DFT results

| formula | space group | system | method | result |
|---|---|---|---|---|
| V3CrSiB4 | Pmmn, #59 | no spin | DFT-PBE | average volume per atom 9.2 A^3/atom |
| LiCo4Be2B | I4/mmm, #139 | - | DFT-r2SCAN | E_form 0.03 eV/atom |